Computed values

Q: What does GGA-PBEsol give for a (001)-oriented surface of Y3Cu4Si2 in C2/m, No. 12 (15.3 Å slab) (remark: doubtful: the cells may differ in a second way, such as a distortion that only some of them made, so their differences needn't come from the stated change)?
A: The surface energy per unit area is 1.16 J m⁻².

Q: What does r2SCAN+SOC give for Hg at the In position (site 3 of 3) in Ba2AuIn4Ge3 in P-4m2, No. 115 (Hg doping level: 25%)?
A: The electronic density of states near the Fermi level (within about 0.4 eV) is 0.380 states/eV per atom.

Q: What does PBEsol+DMFT give for Al at the Si position in Mn3Co4Si in I4/mmm, No. 139 (1 out of 4)?
A: The largest long-lived d-shell local moment in the paramagnetic state is 3.348 Bohr magnetons and the max. instantaneous d moment is 3.550 Bohr magnetons.

Task: estimate the HSEsol result for a neutral vacant I site (next to 1 Mg and 2 V) in a sheet of MgVI4 (36 atoms per supercell).
Answer: ionization potential 4.56 eV

Task: estimate the HSE06 hybrid DFT result for KTl4Br5 in Immm, No. 71.
Answer: calculated largest spacing between adjacent energy levels near the Fermi level 3.237 eV and calculated highest occupied to lowest unoccupied eigenvalue gap 3.237 eV

Q: What does TM give for a (100)-oriented surface of Sc2AlSi2 in P4/mbm, No. 127 (19.6 Å slab)?
A: The vacuum work function is 3.57 eV.

Task: estimate the HSE06 hybrid DFT result for the (010) surface of InGa4P4As in Cm (5.9 Å film).
Answer: calculated minimum direct energy gap 1.471 eV

Q: What does PET-OMAD-S (machine-learned potential) give for Ir2Si in Fm-3m?
A: The speed of sound (longitudinal, polycrystalline) is 4.821 km s⁻¹, the transverse wave speed c_T in a polycrystalline solid is 2.153 km s⁻¹ and the Debye temperature Θ_D from the average sound velocity is 296.2 K.

Task: estimate the r2SCAN meta-GGA result for Sc3Hf in Pmmn, No. 59.
Answer: electronic density of states near the Fermi level (within about 0.4 eV) 1.435 states/eV per atom, isotropic shear modulus μ (Hill approximation) 37.18 GPa, Young's modulus (Voigt–Reuss–Hill average) 94.22 GPa, Poisson's ratio from the Hill-averaged bulk and shear moduli 0.267, speed of sound (longitudinal, polycrystalline) 4.636 km s⁻¹ and transverse wave speed c_T in a polycrystalline solid 2.613 km s⁻¹

Q: What does r2SCAN+SOC give for Zr at the Ti position (site 2 of 3) in HfTi6SiC4 in P-6m2, No. 187 (1 out of 24) (remark: doubtful: it includes the strain energy of another functional's geometry)?
A: The energy of substitution is 0.26 eV.

Task: estimate the GGA-PBEsol result for a (11-20)-oriented surface of ScO in R-3m, No. 166 (6.6 Å slab).
Answer: surface energy per unit area 1.11 J m⁻²

Task: estimate the GGA-PBEsol result for Zn at the Ag position (site 4 of 4) in Ag4HgGe2S7 in Cc, No. 9 (1 out of 8).
Answer: energy of substitution -0.29 eV

Task: estimate the MS0 result for a (010)-oriented surface of Sr2AgZn in Amm2, No. 38 (9.1 Å slab).
Answer: electronic density of states near the Fermi level (within about 0.2 eV) 0.697 states/eV per atom

Q: What does HSE06 hybrid DFT give for As substituting for S (4-fold site) in Sc2MnS4 in C2/m (1 in 16)?
A: The calculated largest spacing between adjacent energy levels near the Fermi level is 0.568 eV, the calculated highest occupied to lowest unoccupied eigenvalue gap is 0.241 eV, the total magnetic moment per cell is 1 Bohr magnetons and the maximum local spin moment is 4.505 Bohr magnetons.

Task: estimate the HSEsol result for a (110)-oriented surface of Mo4Rh5Zn in P4/mmm, No. 123 (5.8 Å slab).
Answer: electronic density of states near the Fermi level (within about 0.2 eV) 0.721 states/eV per atom

Task: estimate the SCAN+rVV10 result for Sb at the Bi position in CoBiAsO5 in P-1, No. 2 (1 out of 4) (remark: doubtful: it includes the strain energy of another functional's geometry).
Answer: energy of substitution -0.42 eV

Task: estimate the HSE06 hybrid DFT result for the (110) surface of Cu2SnS2Se in Cmc21 (11.6 Å film) (remark: doubtful: it includes the strain energy of another functional's geometry).
Answer: surface energy per unit area 0.49 J m⁻²

Q: What does rVV10 give for an isolated sheet of GeTiSe3 in R-3, No. 148 (2-layer)?
A: The ionization potential is 5.51 eV.

Task: estimate the r2SCAN meta-GGA result for Sr at the Ba position in BaNi3Ga2 in P-1, No. 2 (1 out of 4) (remark: doubtful: the cells may differ in a second way, such as a distortion that only some of them made, so their differences needn't come from the stated change).
Answer: cell length c 8.078 angstrom

Task: estimate the DFT-LDA result for Te substituting for Se in Y8SiSe3S4 in R-3m (1 in 6) (remark: doubtful: it includes the strain energy of another functional's geometry).
Answer: energy of substitution 1.27 eV

Task: estimate the CAM-B3LYP result for Lu at the Ba position (site 2 of 2) in Ba4NiSbO8 in P2/m, No. 10 (1 out of 8).
Answer: calculated largest spacing between adjacent energy levels near the Fermi level 2.877 eV, calculated highest occupied to lowest unoccupied eigenvalue gap 0.000 eV, total magnetic moment per cell 3 Bohr magnetons and maximum local spin moment 1.513 Bohr magnetons

Q: What does GGA-PBEsol give for a (10-10)-oriented surface of Sr2CaAg3 in P-3m1, No. 164 (9.3 Å slab)?
A: The surface energy per unit area is 0.66 J m⁻².

Task: estimate the r2SCAN meta-GGA result for a (101)-oriented surface of Zr4NiGa in P4/mcc, No. 124 (8.2 Å slab).
Answer: average distance from each atom to its closest neighbor 2.669 angstrom, geometric slab thickness excluding atomic radii 6.778 angstrom and shortest interatomic distance d_min 2.516 angstrom

Task: estimate the r2SCAN meta-GGA result for AgPdAuSn4 in P2/m, No. 10.
Answer: electronic density of states near the Fermi level (within about 0.4 eV) 0.361 states/eV per atom and ΔH_mix relative to Pd2AuSn4 (R-3m) and Ag2AuSn4 (R-3m) 8.767 meV/atom